Computed values

| crystal | system | method | remark | result |
|---|---|---|---|---|
| Na on Ru's site in amorphous Ru50Zr50 | mean over sites | DFT-r2SCAN | not checked against measurements; a learned potential made the glass; sites were chosen for an easy hop of the host's atom | solute–vacancy binding energy for an adjacent Ru vacancy (positive = attraction) 0.33 eV |
| Ag on Ru's site in amorphous Ru72B28 | mean over sites | PBEsol on r2SCAN geometries | not checked against measurements; a learned potential made the glass; some hops differ from the host atom's; sites were chosen for an easy hop of the host's atom | solute–vacancy binding energy for an adjacent Ru vacancy (positive = attraction) 0.46 eV |
| Hf substituted at the Ru position in non-crystalline Ru80P20 | sample mean, one value per site | DFT-r2SCAN | not checked against measurements; a learned potential made the glass; sites were chosen for an easy hop of the host's atom | solute–vacancy binding energy for an adjacent Ru vacancy (positive = attraction) 0.29 eV |
| Re substituted at the Ru position in non-crystalline Ru70Ta30 | sample mean, one value per site | DFT-r2SCAN | not checked against measurements; a learned potential made the glass; sites were chosen for an easy hop of the host's atom | solute–vacancy binding energy for an adjacent Ru vacancy (positive = attraction) 0.01 eV; vacancy exchange barrier with a neighboring Ru vacancy 0.53 eV |